bcc W Σ9 (114)[1-10] symmetric tilt grain boundary, Si diffusion
functional: RPBE
remark: the same calculation in r2SCAN missed its lab check
migration barrier of the pair of substitutional Si and a vacancy on W sites (along [1-10]): 1.92 eV
migration barrier of the pair of substitutional Si and a vacancy on W sites (along [22-1]): 2.89 eV
migration barrier of the Si interstitial or interstitialcy (along [1-10]): 1.51 eV